Compound & Symmetry & System & Functional & Remark & Result & expt. \\
\hline
LiSbTe$_2$ & Fd-3m, #227 & - & PBEsol & - & directionally averaged hole effective mass (harmonic mean) 0.393 m_e; total energy with respect to the R-3m-ordered phase -0.398 meV per atom & - \\
PdCoGaAl & P4mm, #99 & - & PBEsol & - & ΔE$_f$ -0.6 eV/atom & - \\
TaCd$_3$ & Pm-3m, #221 & -1% biaxial strain in the (001) plane & r2SCAN & - & density ρ 11.21 g/cm3; average nearest-neighbour interatomic distance 2.985 angstrom; shortest bond length from Cd to its first coordination sphere 2.985 angstrom; longest Cd–neighbour distance in the first coordination sphere 3.015 angstrom; strain perpendicular to the (001) plane 1.028 % & - \\
AgPd & P3m1, #156 & +1.2% biaxial strain in the (11-20) plane & PET-OMat-S (machine-learned potential) & - & cell volume per atom 17 Å³/atom & - \\
MnFe2Pt2Ni7 & Pmm2 & - & PBEsol & - & density of states within about 0.4 eV of the Fermi energy 0.844 states/eV per atom; spin polarization near E$_F$ -38.46 %; largest local magnetic moment (spin contribution) 3.488 Bohr magnetons & - \\
In3AlP4 & R3m & - & PBEsol & - & cell volume per atom 24 Å³/atom & - \\
ScBN2 & I41/amd & at 5 GPa & PBE0 & doubtful: the step to a band edge, which was taken from another method's bands, may not hold here & calculated smallest valence-to-conduction band gap at the same k-point 1.743 eV & - \\
AuZn & R-3m & - & vdW-DF-cx & - & ΔE$_f$ -0.1 eV/atom & AuZn (Pm-3m): formation enthalpy -46.1 kJ/mol (298 K) \\
fcc copper & - & at 6 GPa & PBE & - & density of states within about 0.2 eV of the Fermi energy 0.291 states/eV per atom; Fermi-surface average of v$_F$ 11.01 10⁵ m/s; direction-averaged ω$_p$ 9.230 eV; product of resistivity and electron mean free path, averaged over directions 6.392 10⁻¹⁶ Ω m² & Cu (Fm-3m) at ambient pressure: plasma energy 9.3 eV (bulk, Drude parameter) \\
HfZr$_2$N$_3$ & Cmcm, #63 & -1% biaxial strain in the (001) plane & PBEsol & - & cell parameter a 4.489 angstrom; lattice parameter b 13.46 angstrom; cell parameter along the c axis 4.554 angstrom; density ρ 9.726 g/cm3; average nearest-neighbour interatomic distance 2.226 angstrom; shortest bond length from N to its first coordination sphere 2.203 angstrom & - \\
Ge$_2$MoCrTe$_6$ & - & two-dimensional structure, +2% biaxial strain in its plane & PBE & - & magnetization M 0.6 μB/atom & - \\
Ti$_3$CoPd$_2$Ge$_3$ & Amm2, #38 & -0.5% uniaxial strain along [100] & MACE-MPA-0 (machine-learned potential) & - & strain energy 0.141 meV per atom; uniaxial stress (+ tensile, − compressive) -0.583 GPa & - \\
L12 Fe$_3$Pt & Pm-3m, #221 & - & PBE & - & magnetization M 2.2 μB/atom & saturation moment per atom 2.24 μB (Cu3Au type, 0 K, ordered state) \\
calcium titanium trioxide & Imma, #74 & - & PBE & doubtful & electron effective mass 0.77 m_e & - \\
aluminum(III) oxide & R3m, #160 & -0.75% biaxial strain in the (0001) plane & revTPSS & - & strain energy 2.012 meV per atom; average in-plane normal stress (+ tensile, − compressive) -4.364 GPa & - \\
Au$_2$ClI & P4mm, #99 & - & MACE-MPA-0+D3(BJ) (machine-learned potential) & - & ΔE$_f$ -0.1 eV/atom & - \\
BeTe & Fm-3m & - & PET-MAD-S 1.6 (machine-learned potential) & - & relative energy vs. the sphalerite-type polymorph 546.4 meV per atom & - \\
NaLiSc$_2$Se$_4$ & P4/mmm, #123 & - & PBE & - & bulk modulus K 60 GPa & - \\
Ba$_3$Si & P6$_3$/mcm, #193 & - & optB88-vdW & doubtful: it includes the strain energy of another functional's geometry & ΔE$_f$ -0.1 eV/atom & - \\
Cu$_5$Pt$_3$Ni$_2$ & P2/m, #10 & - & MACE-MPA-0 (machine-learned potential) & - & Hill shear modulus 59.41 GPa; aggregate Young's modulus Y (VRH) 159.3 GPa; Hill-averaged Poisson ratio 0.340; polycrystalline longitudinal elastic wave velocity v$_l$ 4.342 km/s; polycrystalline transverse sound velocity 2.135 km/s; elastic Debye temperature θ$_D$ 303.6 K & - \\
TaWN2 & P3m1 & +2% uniaxial strain along [0001] & SCAN & - & cell volume per atom 12 Å³/atom & - \\
GeTiO$_4$ & Cmmm, #65 & - & GW (G0W0 from PBEsol) & - & calculated band gap E$_g$ 2.8 eV & - \\
Mo3SnS8 & P-6m2 & - & PBE+D3(BJ) & without LO-TO splitting & highest optical phonon frequency at Γ 451 cm-1 & - \\
Zn$_2$SeTe & R3m, #160 & +3% uniaxial strain along [0001] & PBEsol & - & cell volume per atom 26 Å³/atom & - \\